tetragonal Ni4IrPt4 (space group #139) / r²SCAN / mean Bader effective charge Q_B of Ni 0.39 e / mean Bader effective charge Q_B of Ir -0.17 e / mean Bader effective charge Q_B of Pt -0.35 e
rhombohedral MgSc2HfS6 (space group #146) / r²SCAN / mean Bader effective charge Q_B of Mg 1.71 e / mean Bader effective charge Q_B of Sc 1.90 e / mean Bader effective charge Q_B of Hf 2.28 e / mean Bader effective charge Q_B of S -1.30 e
tetragonal La5Cu2Ge (space group #140) / r²SCAN / mean Bader effective charge Q_B of La 0.93 e / mean Bader effective charge Q_B of Cu -1.37 e / mean Bader effective charge Q_B of Ge -1.93 e
tetragonal HfPd4Pt4 (space group #139) / r²SCAN / mean Bader effective charge Q_B of Hf 1.98 e / mean Bader effective charge Q_B of Pd -0.06 e / mean Bader effective charge Q_B of Pt -0.44 e